DFT results

At the hybrid DFT (HSE06) level, RbVF4 [C2/c, no. 15] shows a maximum absolute local magnetic moment on V (atomic-sphere integration) of 1.52 Bohr magnetons.
According to hybrid DFT (HSE06), FrMoCl6 [C2/c, no. 15] has a maximum absolute local magnetic moment on Mo (atomic-sphere integration) of 0.70 Bohr magnetons.
According to hybrid DFT (HSE06), Fr2VCl5F [I4mm] has a maximum absolute local magnetic moment on V (atomic-sphere integration) of 0.76 Bohr magnetons.
According to hybrid DFT (HSE06), CrNb2O6 [C2/m, no. 12] has a maximum absolute local magnetic moment on Cr (atomic-sphere integration) of 3.12 Bohr magnetons.
According to hybrid DFT (HSE06), Ba2Ce(CO3)3F [P21/m] has a maximum absolute local magnetic moment on Ce (atomic-sphere integration) of 0.95 Bohr magnetons.
According to hybrid DFT (HSE06), NaCuCo2F8 [Cmmm, no. 65] has a maximum absolute local magnetic moment on Co (atomic-sphere integration) of 2.97 Bohr magnetons, a maximum absolute local magnetic moment on Cu (atomic-sphere integration) of 0.82 Bohr magnetons and a maximum absolute local magnetic moment on F (atomic-sphere integration) of 0.13 Bohr magnetons.
Experiment gives NH4MnCl3 (cubic, orthorhombically distorted below TN, Pm-3m) an ordered moment of 5 μB (for Mn, 4.2 K). At the hybrid DFT (HSE06) level, NH4MnCl3 [P21/c] shows a maximum absolute local magnetic moment on Mn (atomic-sphere integration) of 4.47 Bohr magnetons.
According to hybrid DFT (HSE06), BaTbMn2O6 [Cmmm, no. 65] (remark: 4f moments left out) has a maximum absolute local magnetic moment on Mn (atomic-sphere integration) of 3.12 Bohr magnetons.
Measurements on NiF2 (rutile, P42/mnm) find an ordered moment of 2 μB (for Ni). At the hybrid DFT (HSE06) level, NiF2 (nickel difluoride) [Pbcn, no. 60] shows a maximum absolute local magnetic moment on Ni (atomic-sphere integration) of 1.76 Bohr magnetons.
At the hybrid DFT (HSE06) level, Sr6PaO8 [Fm-3m, no. 225] shows a maximum absolute local magnetic moment on Pa (atomic-sphere integration) of 0.67 Bohr magnetons.
At the hybrid DFT (HSE06) level, CaCoZnP [P4/nmm, no. 129] shows a maximum absolute local magnetic moment on Co (atomic-sphere integration) of 0.77 Bohr magnetons.
At the hybrid DFT (HSE06) level, CoMn2O6 [C2/m, no. 12] shows a maximum absolute local magnetic moment on Mn (atomic-sphere integration) of 2.68 Bohr magnetons and a maximum absolute local magnetic moment on Co (atomic-sphere integration) of 1.11 Bohr magnetons.
At the hybrid DFT (HSE06) level, LiMn(CO3)2 [P-1, no. 2] shows a maximum absolute local magnetic moment on Mn (atomic-sphere integration) of 3.42 Bohr magnetons.
According to hybrid DFT (HSE06), Cs2V2O(PO4)2 [P-1] has a maximum absolute local magnetic moment on V (atomic-sphere integration) of 1.41 Bohr magnetons.
According to hybrid DFT (HSE06), AgFeCr2O8 [P-3m1, no. 164] has a maximum absolute local magnetic moment on Fe (atomic-sphere integration) of 4.05 Bohr magnetons.
At the hybrid DFT (HSE06) level, NaTlNbCl6 [P-31c] shows a maximum absolute local magnetic moment on Nb (atomic-sphere integration) of 0.64 Bohr magnetons.
According to hybrid DFT (HSE06), Cs2CuCl2F4 [I4/mmm, no. 139] has a maximum absolute local magnetic moment on Cu (atomic-sphere integration) of 0.78 Bohr magnetons.
According to hybrid DFT (HSE06), Rb4NiF6 [R-3c, no. 167] has a maximum absolute local magnetic moment on Ni (atomic-sphere integration) of 1.76 Bohr magnetons.
At the hybrid DFT (HSE06) level, CaLaCrSnO6 [Pc, no. 7] shows a maximum absolute local magnetic moment on Cr (atomic-sphere integration) of 2.46 Bohr magnetons.
At the hybrid DFT (HSE06) level, K2CaVCl6 [Fm-3m] shows a maximum absolute local magnetic moment on V (atomic-sphere integration) of 2.48 Bohr magnetons.
According to hybrid DFT (HSE06), Mg6FeVO8 [Cmmm, no. 65] has a maximum absolute local magnetic moment on Fe (atomic-sphere integration) of 3.44 Bohr magnetons and a maximum absolute local magnetic moment on V (atomic-sphere integration) of 2.20 Bohr magnetons.
At the hybrid DFT (HSE06) level, ZnCr2GeO6 [R3, no. 146] shows a maximum absolute local magnetic moment on Cr (atomic-sphere integration) of 2.50 Bohr magnetons.
At the hybrid DFT (HSE06) level, MgMn2V2O8 [Amm2] shows a maximum absolute local magnetic moment on Mn (atomic-sphere integration) of 4.16 Bohr magnetons.
According to hybrid DFT (HSE06), Cs5Ce2F12 [C2/m, no. 12] has a maximum absolute local magnetic moment on Ce (atomic-sphere integration) of 0.48 Bohr magnetons.